{"formula": "tetragonal CdHg2Se5Zn2", "sg": "I-4m2", "xc": "DFT (LDA)", "cell volume per atom [Å^3/atom]": 25.3}
{"formula": "tetragonal MoNNb", "sg": "P4/nmm", "xc": "DFT-PBEsol", "cell volume per atom [Å^3/atom]": 12.2}
{"formula": "rhombohedral ordered Ge0.25Si0.75", "sg": "R-3m", "xc": "r2SCANh", "cell volume per atom [Å^3/atom]": 20.6}
{"formula": "LaIr2B2C", "sg": "I4/mmm", "xc": "DFT-PBEsol", "cell volume per atom [Å^3/atom]": 12.9}
{"formula": "zinc blende Si0.5Ge0.5", "xc": "DFT-PBEsol", "cell volume per atom [Å^3/atom]": 21.2}
{"formula": "trigonal In3Pd2", "sg": "P-3m1", "case": "(0001) biaxial strain, ε = -2.4%", "xc": "DFT-r2SCAN", "cell volume per atom [Å^3/atom]": 19.4}
{"formula": "monoclinic AsIn4N2P", "sg": "Cm", "xc": "PET-MAD-S 1.6 (machine-learned potential)", "cell volume per atom [Å^3/atom]": 20.7}
{"formula": "rhombohedral ordered ZnSe0.5Te0.5", "sg": "R3m", "xc": "DFT-r2SCAN", "cell volume per atom [Å^3/atom]": 25.6}
{"formula": "orthorhombic Mo2PtW", "sg": "Ama2", "xc": "EAM (force field)", "cell volume per atom [Å^3/atom]": 16.2}
{"formula": "rhombohedral PtSr2Zn", "sg": "R3m", "xc": "DFT-PBEsol", "cell volume per atom [Å^3/atom]": 31.9}
{"formula": "tetragonal Cu2Hf2Ta3Zr", "sg": "I4mm", "xc": "r2SCAN+SOC", "cell volume per atom [Å^3/atom]": 18.1}
{"formula": "AlIn3Si2S2", "sg": "C2", "xc": "MACE-MPA-0 (machine-learned potential)", "cell volume per atom [Å^3/atom]": 25.8}